Calculated properties

- tetragonal AgAlAu14 (P4/mmm), neutral Al_Au defect (site 3 of 5), supercell of 32 atoms: v2-sregTM N(E) within ~0.4 eV of E_F 0.307 states/eV per atom